First-principles data

hexagonal NiSb by optB88-vdW → lowest Γ-point phonon frequency excluding acoustic modes (imaginary reported as negative) 119.9 cm-1
FeIr2Rh [I-4m2, #119] by PBEsol+SOC → calculated band gap Eg 0.00 eV